Calculated properties

Within PBEsol+U, Zn$_{3}$Mg$_{3}$S$_{2}$Se$_{4}$ (Cm) is found to have a hole mass (harmonic mean over directions) of 0.495 m_e.

Within vdW-DF3-opt1, SnBa$_{4}$GeSeS$_{7}$ (P1) is found to have a hole mass (harmonic mean over directions) of 0.493 m_e.

Within r2SCAN, Sr3MgCo2O6 (C2) (remark: not the ground state; doubtful) is found to have a hole mass (harmonic mean over directions) of 6.195 m_e.

Within PBEsol, YLiSe$_{2}$ (R3m) is found to have a hole mass (harmonic mean over directions) of 0.437 m_e.

ZnCu$_{2}$I$_{3}$Cl (Cm) was studied in PBEsol, where its hole mass (harmonic mean over directions) equals 0.605 m_e, its shear modulus (Hill average) equals 13.34 GPa, its Young's modulus (Hill average) equals 34.74 GPa, its highest zone-centre vibration of the computed cell equals 239.7 cm⁻¹, its energy of mixing from Cu2ZnI4 and Cu2ZnCl4 in the P-42m structure equals 14.84 meV/atom and its Poisson's ratio (Hill average) equals 0.302.

K3Ag3Sb2 (R-3m) was studied in OFR2, where its hole mass (harmonic mean over directions) equals 0.550 m_e.

CuCsS (P6$_{3}$/mmc) was studied in TASK, where its hole mass (harmonic mean over directions) equals 0.413 m_e.

Within LDA, Mg$_{4}$Ca$_{2}$Te$_{3}$S$_{3}$ (C2/m) is found to have a hole mass (harmonic mean over directions) of 0.379 m_e and an energy of mixing from CaMg2S3 and CaMg2Te3 in the P-3m1 structure of 90.03 meV/atom.

LiNa$_{2}$Se$_{3}$ (Cm) was studied in PBEsol+D3(BJ), where its hole mass (harmonic mean over directions) equals 1.115 m_e.

Ba2CaMgZn2Se6 (C2/m) was studied in PBEsol, where its hole mass (harmonic mean over directions) equals 0.437 m_e, its shear modulus (Hill average) equals 18.64 GPa, its Young's modulus (Hill average) equals 47.27 GPa, its highest zone-centre vibration of the computed cell equals 255.7 cm⁻¹, its Poisson's ratio (Hill average) equals 0.268 and its longitudinal speed of sound in a polycrystal equals 3.385 km/s.

Within TM, SnGe$_{2}$SiO$_{8}$ (Immm) is found to have a hole mass (harmonic mean over directions) of 1.351 m_e.

ZnLiRbTe$_{2}$ (P3m1) was studied in mBJ+SOC, where its hole mass (harmonic mean over directions) equals 0.578 m_e.

Within PBEsol, MgNaTeI (P3m1) is found to have a hole mass (harmonic mean over directions) of 0.450 m_e, a shear modulus (Hill average) of 9.07 GPa, a Young's modulus (Hill average) of 24.09 GPa, an elastic constant C11 of 39.98 GPa and an elastic constant C12 of 16.28 GPa.

Within PBEsol, Ba$_{3}$SeO$_{6}$ (R$\bar{3}$) (remark: doubtful) is found to have a hole mass (harmonic mean over directions) of 3.791 m_e.

Al$_{4}$BAs$_{5}$ (R3m) was studied in MN15-L, where its hole mass (harmonic mean over directions) equals 0.286 m_e.

Within mBJ, BiNbK$_{2}$O$_{6}$ (Fm$\bar{3}$m) (remark: doubtful) is found to have a hole mass (harmonic mean over directions) of 1.875 m_e.

BiCs$_{2}$OF$_{5}$ (I4mm) was studied in HLE17 (remark: doubtful), where its hole mass (harmonic mean over directions) equals 5.203 m_e.

Within PBEsol, SnBiTlHgBr$_{4}$ (Cm) (remark: doubtful: it relaxed to a cell whose proportions differ from the given one's by over 8%) is found to have a hole mass (harmonic mean over directions) of 0.615 m_e.

In$_{2}$YCsI$_{5}$Br (P1) was studied in PBEsol, where its hole mass (harmonic mean over directions) equals 0.648 m_e, its shear modulus (Hill average) equals 1.65 GPa, its Young's modulus (Hill average) equals 4.71 GPa, its highest zone-centre vibration of the computed cell equals 170.9 cm⁻¹, its energy of mixing from CsYIn2Br6 and CsYIn2I6 in the R3 structure equals -0.143 meV/atom and its Poisson's ratio (Hill average) equals 0.424.

Within r2SCAN, ZnRbNaS$_{2}$ (P3m1) (remark: doubtful) is found to have a hole mass (harmonic mean over directions) of 1.531 m_e.

Within PBEsol, Sr2BiNbO6 (C2/m) is found to have a hole mass (harmonic mean over directions) of 0.459 m_e, a shear modulus (Hill average) of 50.48 GPa, a Young's modulus (Hill average) of 134.5 GPa, a Poisson's ratio (Hill average) of 0.332 and a longitudinal speed of sound in a polycrystal of 5.550 km/s.

SnCaK$_{2}$O$_{4}$ (P2/m) was studied in mBEEF (remark: doubtful), where its hole mass (harmonic mean over directions) equals 1.533 m_e.

Within MGGAC, SrAsH (P2$_{1}$/m) is found to have a hole mass (harmonic mean over directions) of 0.352 m_e.

Within PBEsol, B3PAsSb (P3m1) is found to have a hole mass (harmonic mean over directions) of 0.267 m_e, a shear modulus (Hill average) of 114.3 GPa, a Young's modulus (Hill average) of 266.5 GPa, an elastic constant C11 of 292.4 GPa and an elastic constant C12 of 55.51 GPa.

Be2ZnSe2Te (I-4m2) was studied in r²SCAN+SOC, where its hole mass (harmonic mean over directions) equals 0.309 m_e.

Mg$_{2}$Hg$_{2}$S$_{3}$Se (Pmm2) was studied in PBEsol, where its hole mass (harmonic mean over directions) equals 0.312 m_e, its shear modulus (Hill average) equals 15.89 GPa, its Young's modulus (Hill average) equals 43.52 GPa, its Poisson's ratio (Hill average) equals 0.370 and its longitudinal speed of sound in a polycrystal equals 3.828 km/s.

AlGaCdSTe$_{3}$ (P1) was studied in r2SCAN, where its hole mass (harmonic mean over directions) equals 0.413 m_e and its highest zone-centre vibration of the computed cell equals 403.8 cm⁻¹.

Within r²SCAN+rVV10, Al4NP3 (P3m1) is found to have a hole mass (harmonic mean over directions) of 0.459 m_e.

CaRbCsF$_{4}$ (I4mm) was studied in LDA (remark: doubtful), where its hole mass (harmonic mean over directions) equals 3.576 m_e.

Within rev-vdW-DF2, Li3AsSe3S (Cm) is found to have a hole mass (harmonic mean over directions) of 1.014 m_e.

hexagonal Na$_{3}$P (P6$_{3}$/mmc) was studied in vdW-DF-cx, where its hole mass (harmonic mean over directions) equals 0.254 m_e.

Within TASK, Ga$_{4}$P$_{2}$AsSb (P$\bar{4}$2m) is found to have a hole mass (harmonic mean over directions) of 0.175 m_e.